DFT results

r2SCAN+rVV10 predicts that trigonal WAlCsSi2N5 (space group P3) has a ρ_calc of 4.32 g/cm3, an E_compound − E_competing phases of 61 meV/atom, an energy of cohesion of 5.75 eV per atom and a total density of states (TDOS) at EF of 0.24 per eV per atom. r2SCAN meta-GGA predicts that Zr7Co4ZnAs8 (space group P3m1) has a ρ_calc of 6.90 g/cm3, an E_compound − E_competing phases of 73 meV/atom, an energy of cohesion of 5.05 eV per atom and a total density of states (TDOS) at EF of 0.30 per eV per atom. GGA-PBEsol predicts that hexagonal rhodium tin boride (Rh3Sn2B) (space group P6/mmm) has a ρ_calc of 9.69 g/cm3, an E_compound − E_competing phases of 31 meV/atom and a total density of states (TDOS) at EF of 0.35 per eV per atom. r2SCAN meta-GGA gives trigonal scandium niobium carbide (Sc6Nb12C17) (space group P-31m) a ρ_calc of 6.29 g/cm3, an E_compound − E_competing phases of 73 meV/atom, an energy of cohesion of 7.27 eV per atom and a total density of states (TDOS) at EF of 0.28 per eV per atom. r2SCAN+rVV10 gives triclinic CrBi30GdSe40S8 (space group P1) a ρ_calc of 6.87 g/cm3, an E_compound − E_competing phases of 70 meV/atom and an energy of cohesion of 3.17 eV per atom. r2SCAN meta-GGA predicts that Sc2Zr4GeSe12 (space group C2/m) has a ρ_calc of 4.89 g/cm3, an E_compound − E_competing phases of 31 meV/atom and an energy of cohesion of 4.93 eV per atom. GGA-PBEsol predicts that hexagonal cesium platinum sulfide (CsPt3S4) (space group P6/mmm) has a ρ_calc of 6.65 g/cm3, an E_compound − E_competing phases of 154 meV/atom and a total density of states (TDOS) at EF of 1.10 per eV per atom. GGA-PBEsol gives hexagonal Sc5Al3 intermetallic (space group P63/mcm) a ρ_calc of 2.98 g/cm3, an E_compound − E_competing phases of 80 meV/atom and a total density of states (TDOS) at EF of 1.51 per eV per atom. GGA-PBEsol predicts that hexagonal magnesium molybdenum nitride (MgMo3N4) (space group P63mc) has a ρ_calc of 7.70 g/cm3, an E_compound − E_competing phases of 228 meV/atom and a total density of states (TDOS) at EF of 0.37 per eV per atom. r2SCAN meta-GGA predicts that orthorhombic GaCdON (space group Pca21) has a ρ_calc of 6.56 g/cm3, an E_compound − E_competing phases of 51 meV/atom and an energy of cohesion of 3.82 eV per atom. r2SCAN+U gives monoclinic lutetium tungsten oxide (LuWO5) (space group C2/c) a ρ_calc of 5.78 g/cm3 and an E_compound − E_competing phases of 234 meV/atom. r2SCAN meta-GGA predicts that CuPN2 (space group I-42d) has a ρ_calc of 5.32 g/cm3 and an energy of cohesion of 4.48 eV per atom.